Calculated properties

Within r2SCAN, triclinic WTc2Se4 [P1] is found to have a convex hull distance ΔE_hull of 0.0 meV per atom, a cohesive energy (E_coh) of 4.99 eV/atom, a crystal density of 7.66 g/cm3 and a spin-orbit-corrected formation energy per atom of -0.610 eV/atom.

Within r2SCAN, ZnGa [C2/m] is found to have an interband contribution to ε2 at 3 eV of 11 and an interband contribution to ε2 at 5 eV of 2.1.

Within r2SCAN+rVV10, tetragonal CuGa3As2Te2 [P-4m2] is found to have a shortest Ga–As distance of 2.47 Å and a shortest Cu–Te distance of 2.53 Å.

trigonal ScMg4Zn7 [P3m1] was studied in r2SCAN, where its formation energy equals -0.19 eV/atom.

monoclinic RbCrP2O5S2 [C2] was studied in r2SCAN, where its net magnetization equals 0.27 μ_B/atom.

Within r2SCAN, orthorhombic Pd2IrSe2 [Ibam] is found to have a volume-normalized absorption cross section of a small nanosphere in water (400–700 nm) of 15 μm²/μm³ and a volume-normalized absorption cross section of a small nanosphere in water (700–1350 nm) of 4.8 μm²/μm³.

Within r2SCAN, monoclinic Zr2Ir4Zn3 [C2/m] is found to have a ⟨q_Bader⟩(Zr) of 1.76 e, a ⟨q_Bader⟩(Ir) of -1.09 e and a ⟨q_Bader⟩(Zn) of 0.29 e.

Within HSE06, RbAgPuSe3 [Cmcm] is found to have a theoretical energy gap of 0.95 eV.

orthorhombic Rb5NbO4F2 [Amm2] was studied in r2SCAN, where its theoretical direct band gap equals 4.25 eV.

monoclinic TlSrNbS4 [P2_1/m] was studied in r2SCAN+rVV10, where its theoretical minimum vertical band gap in the presence of SOC equals 2.36 eV.

orthorhombic EuFeOSe [Cmc2_1] was studied in r2SCAN, where its me* equals 1.50 m0.

cubic Rb2LiUCl6 [Fm-3m] was studied in r2SCAN+U, where its volume magnetization μ0M equals 0.12 T.

triclinic C14H15BrO4S [P-1] was studied in r2SCAN + SOC, where its valence-band spin-splitting energy equals 0.00 meV, its linear-in-k valence-band spin-splitting parameter equals 0.00 eV Å, its conduction-electron spin splitting equals 0.00 meV and its conduction band spin splitting parameter αc equals 0.00 eV Å.

Within r2SCAN, tetragonal Mg3In5 [I4/mmm] is found to have a mean Bader basin volume V_Bader of Mg of 8.5 Å^3 and a mean Bader basin volume V_Bader of In of 32.5 Å^3.

The 193Ir Mössbauer spectrum of cubic TaNiIrAl [F-43m] was studied in r2SCAN, where its Ir isomer shift relative to Ir metal equals 1.49 mm/s and its Ir quadrupole splitting equals 0.00 mm/s.

Within r2SCAN, monoclinic InB5O8(OH)2 [C2] is found to have a m*_DOS (electrons) of 1.2 m0, an effective DOS Nc (T = 300 K) of 3.4e+19 cm^-3, a splitting between the lowest and second-lowest conduction bands of 2.99 eV, a hole eff. mass of 8.1 m0, a valence band DOS mass of 15 m0 and an effective density of states in the valence band at room temperature of 1.4e+21 cm^-3.